Calculated properties

Formula & Symmetry & System & Method & Remark & Debye temperature derived from elastic moduli [K] \\
\hline
In4GaSb2As3 & Cm & - & PET-OMAD-S (machine-learned potential) & - & 220.6 \\
HgBa$_2$Se$_2$F$_2$ & P$\bar{4}$m2, tetragonal & - & r2SCAN meta-GGA & - & 219.8 \\
GaIn$_3$As$_3$Sb & Amm2, orthorhombic & - & MACE-MPA-0 (machine-learned potential) & - & 212.9 \\
TlYSeTe & P$\bar{6}$m2, hexagonal & - & r2SCAN meta-GGA & - & 188.2 \\
Pd$_2$PtCa & P4/mmm, tetragonal & - & HSE06 hybrid DFT & - & 263.3 \\
Au$_3$CuMn$_2$ & Cmmm, orthorhombic & - & PET-OMat-S (machine-learned potential) & doubtful: it relaxed to a cell whose proportions differ from the given one's by over 8% & 206.0 \\
AlCsS$_2$ & C2/c, monoclinic & on the lattice of CsAlSe2 & DFT (PBEsol) & - & 148.3 \\
HgMg$_2$Se$_2$Te & Cm, monoclinic & - & DFT (PBEsol) & - & 178.1 \\
Pb$_3$SeO$_6$ & R$\bar{3}$, rhombohedral & - & DFT (PBEsol) & - & 234.6 \\
Y$_2$ZnGeN$_4$ & I$\bar{4}$2m, tetragonal & - & N12 & - & 353.4 \\
PbCdTe$_2$ & P4/mmm, tetragonal & - & r2SCAN meta-GGA & - & 183.5 \\
BiAuCs$_2$ & Cmcm, orthorhombic & - & HSE06 hybrid DFT & - & 78.71 \\
ZnLu$_2$Ge$_2$ & Immm, orthorhombic & - & r2SCAN meta-GGA & - & 275.3 \\
Ca$_3$BaTe$_4$ & Cmmm, orthorhombic & - & BLYP & - & 227.6 \\
NiLa$_2$As & Pnma, orthorhombic & - & DFT (PBEsol) & - & 240.4 \\
Ga$_2$AgTa & P4/mmm, tetragonal & - & r2SCAN meta-GGA & - & 299.7 \\
Ta$_5$Zr$_3$N$_6$ & C2/m, monoclinic & on the lattice of Ta5Nb3N6 & r2SCAN meta-GGA & - & 507.1 \\
Ni$_3$YB$_2$ & P6/mmm, hexagonal & on the lattice of YRh3B2 & DFT (PBEsol) & - & 410.6 \\
In$_5$Ir$_2$ & C2/c, monoclinic & - & DFT (PBEsol) & - & 202.0 \\
Zn$_2$AgMgTe$_4$ & Ama2, orthorhombic & - & r2SCAN meta-GGA & - & 164.3 \\
GaRe$_2$C & C2/m, monoclinic & - & PET-OMAD-S (machine-learned potential) & - & 334.3 \\
Al₅PtCoTa & Pmm2, No. 25 & - & SOGGA11 & - & 396.5 \\
Ga$_3$AlLa$_4$O$_{12}$ & P$\bar{1}$, triclinic & - & DFT (PBEsol) & - & 518.8 \\
CsKMgPb & P21/m & - & r2SCAN meta-GGA & - & 119.7 \\